HSE06 hybrid DFT run on a Si vacancy with added H near the interface of HfO2/SiO2 on Si0.75Ge0.25(001) strained to Si, 3.1 Å into the Si0.75Ge0.25 from interface 1, the upper (001) face of Si0.75Ge0.25 against SiO2 (remark: one site in one model; one charge is only metastable; this method missed its lab check) finished: transition level above valence band of Si0.75Ge0.25 (+1/0) = -0.06 eV, transition level above valence band of Si0.75Ge0.25 (-1/-2) = 1.19 eV
HISS run on a Si vacancy near the interface of SiO2 on Si0.75Ge0.25(001) strained to Si, 8.9 Å into the Si0.75Ge0.25 from interface 2, at a site bonded to 1 Ge + 3 Si (remark: one site in one model; a nearby site is lower; a lower state of another sort isn't counted; not converged with the cell's size; the same calculation in HSE06 missed its lab check) finished: transition level above valence band of Si0.75Ge0.25 (0/-1) = 0.68 eV, transition level above valence band of Si0.75Ge0.25 (-1/-2) = 0.91 eV
HSE06 hybrid DFT run on near-interface Si vacancy in a pseudomorphic Si0.75Ge0.25/Si(001) heterostructure, 4.8 Å on the Si side of interface 1, site bonded to 4 Si atoms (remark: one site in one model; this method missed its lab check) finished: transition level above valence band of Si0.75Ge0.25 (0/-1) = 0.47 eV, transition level below conduction band of Si0.75Ge0.25 (0/-1) = 0.44 eV, transition level above valence band of Si (0/-1) = 0.74 eV, transition level below conduction band of Si (0/-1) = 0.39 eV, transition level above valence band of Si0.75Ge0.25 (-1/-2) = 0.62 eV, transition level below conduction band of Si0.75Ge0.25 (-1/-2) = 0.30 eV